First-principles data

We ran PBEsol on Al3P2As (P3m1) (+0.75% uniaxial strain along [0001]) and found that its mean strain normal to the load axis is -0.160 %.
When hexagonal Sc6CoTe2 (No. 189) (-1% uniaxial strain along [0001]) is calculated with PBEsol, the mean strain normal to the load axis is 0.261 %.
We ran r²SCAN on CuPt-ordered Ga2AsSb (+1.5% uniaxial strain along [0001]) and found that its mean strain normal to the load axis is -0.266 %.
When tetragonal Sr2TiSnO6 (No. 87) (-1.6% uniaxial strain along [001]) is calculated with PBEsol, the mean strain normal to the load axis is 0.496 %.
We ran PBE on trigonal RuRhCo8 (No. 156) (+1% uniaxial strain along [11-20]) and found that its mean strain normal to the load axis is -0.287 %.
When InGa2Al2N5 (R3m) (+3% uniaxial strain along [1-100]) is calculated with PBEsol, the mean strain normal to the load axis is -0.729 %.
We ran PBE+D3(BJ) on trigonal SnPt2Se6 (No. 164) (-1.6% uniaxial strain along [1-100]) and found that its mean strain normal to the load axis is 0.679 %.
When rhombohedral SnGe (No. 166) (+0.75% uniaxial strain along [11-20]) is calculated with PBE, the mean strain normal to the load axis is -0.188 %.
We ran PBEsol on tetragonal SnSb2Te4 (No. 119) (-3% uniaxial strain along [001]) and found that its mean strain normal to the load axis is 0.152 %.
We ran rev-vdW-DF2 on hexagonal CdSiSe2 (No. 187) (-1% uniaxial strain along [0001]) and found that its mean strain normal to the load axis is 0.337 %.
When 1T-Li2MnO2 (+1.5% uniaxial strain along [0001]) is calculated with PBEsol, the mean strain normal to the load axis is -0.364 %.
When CoCuSn2 (P-6m2) (-1% uniaxial strain along [11-20]) is calculated with PBE, the mean strain normal to the load axis is 0.392 %.
We ran r²SCAN on InN (indium mononitride) (+1.5% uniaxial strain along [1-100]) and found that its mean strain normal to the load axis is -0.471 %.
When SnGe3 (R3m) (-1.5% uniaxial strain along [11-20]) is calculated with r²SCAN, the mean strain normal to the load axis is 0.326 %.
We ran r²SCAN on Hf3Zr5N8 (P-6m2) (-0.75% uniaxial strain along [0001]) and found that its mean strain normal to the load axis is 0.134 %.
When hexagonal WMoS4 (No. 187) (+2% uniaxial strain along [11-20]) is calculated with PBE+D3(BJ), the mean strain normal to the load axis is -0.357 %.
When trigonal ZrWMo4N6 (No. 156) (+1.5% uniaxial strain along [1-100]) is calculated with r²SCAN, the mean strain normal to the load axis is -0.357 %.
When trigonal MgCdZn2S4 (No. 156) (+1.5% uniaxial strain along [11-20]) is calculated with PBE, the mean strain normal to the load axis is -0.529 %.
We ran PBEsol on tetragonal CaNi2P2 (No. 139) (+3.6% uniaxial strain along [001]) and found that its mean strain normal to the load axis is -0.962 %.
When hexagonal Ni2SeS (No. 187) (+1% uniaxial strain along [1-100]) is calculated with PBE, the mean strain normal to the load axis is -0.400 %.
We ran PBEsol on AlBiFe2O6 (R3) (+3% uniaxial strain along [0001]) and found that its mean strain normal to the load axis is -0.766 %.
We ran PBEsol on hexagonal TiMn2 (No. 194) (-3% uniaxial strain along [1-100]) and found that its mean strain normal to the load axis is 1.194 %.
When YScIn2N4 (R-3m) (-1.5% uniaxial strain along [11-20]) is calculated with r²SCAN, the mean strain normal to the load axis is 0.387 %.
When tetragonal Mg2SnSiN4 (No. 82) (-1.6% uniaxial strain along [001]) is calculated with PBE, the mean strain normal to the load axis is 0.630 %.